First-principles data

Within r²SCAN+rVV10, the reaction Mo(PhEt)2 → Mo(PhEt)* + PhEt (Mo(PhEt)2 = bis(ethylbenzene)molybdenum) on non-crystalline SiO2 with an areal fluorine density of 4.1 atoms nm⁻² (surface cell area 1.45 nm²) (remark: one patch of a glass that a learned potential made; the slab has a lower form) is found to have a q_Bader of the reacting F atom at the transition state of -0.87 e and a q_Bader of the reacting Mo atom at the transition state of 1.12 e.
The reaction GaMe3 → GaMe2* + Me* (GaMe3 = trimethylgallium) at a full inhibitor layer of aniline (bound by aniline → C6H6N* + ½ H2; 4.5 per nm²) on bare TiN(100) (1.78 nm² cell) was studied in rev-vdW-DF2//r²SCAN+rVV10 (remark: not checked against measurements; from a constrained structure, not a true saddle), where its energy of the transition state with respect to the separated reactants equals 1.96 eV, its barrier height measured from the adsorbed state equals 2.34 eV and its inhibitor-induced shift in transition-state energy (inhibited minus uninhibited surface, each at its best site) equals 1.89 eV.